Q: What does r2SCAN+rVV10 give for the reaction SiH4(g) → SiH3* + H* (dissociative adsorption) at the two atoms of one dimer (bare Si and bare Si) on clean strained-Si (001) surface (2×1, −3.0% in-plane strain) (2.22 nm² cell)?
A: The TS distance between the two Si atoms that become bonded is 2.75 Å, the transition-state interatomic distance of the H–Si bond made in the reaction is 1.59 Å, the TS bond length of the Si–H bond that is cleaved is 1.75 Å and the lower bound on the imaginary vibrational wavenumber of the transition state is 184 cm⁻¹.

Task: estimate the r2SCAN+rVV10 result for the reaction Si2H6(g) → Si2H5* + H* (dissociative adsorption) at the two atoms of one dimer (bare Si and bare Si) on clean Si0.25Ge0.75(001)-2×1, strained to the lattice of Si (−3.0%) (2.36 nm² cell) (remark: one random arrangement of the alloy).
Answer: TS distance between the two Si atoms that become bonded 2.79 Å, transition-state interatomic distance of the H–Si bond made in the reaction 1.59 Å, TS bond length of the Si–H bond that is cleaved 1.74 Å and lower bound on the imaginary vibrational wavenumber of the transition state 141 cm⁻¹

Q: What does r2SCAN+rVV10 give for the reaction Si2H6(g) → SiH3* + SiH3* (dissociative adsorption) at the two atoms of one dimer (bare Si and bare Si) on Si(001)-(2×1):H with one C atom in the nearest like top-layer position not directly bonded to the reaction site, which is itself not part of the H coverage (2.36 nm² cell)?
A: The Si-Si distance at the transition state (a bond that the reaction forms, shorter of two) is 2.81 Å, the Si-Si distance at the transition state (a bond that the reaction forms, longer of two) is 3.30 Å, the TS bond length of the Si–Si bond that is cleaved is 2.45 Å and the lower bound on the imaginary vibrational wavenumber of the transition state is 128 cm⁻¹.

Task: estimate the r2SCAN+rVV10 result for the reaction Si2H6(g) → Si2H5* + H* (dissociative adsorption) at the two atoms of one dimer (bare Si and bare Si) on clean Si(001)-2×1 with one As atom at the nearest top-layer site of the same type, not bonded to the site (2.36 nm² cell).
Answer: TS distance between the two Si atoms that become bonded 2.96 Å, transition-state interatomic distance of the H–Si bond made in the reaction 1.62 Å, TS bond length of the Si–H bond that is cleaved 1.69 Å and lower bound on the imaginary vibrational wavenumber of the transition state 145 cm⁻¹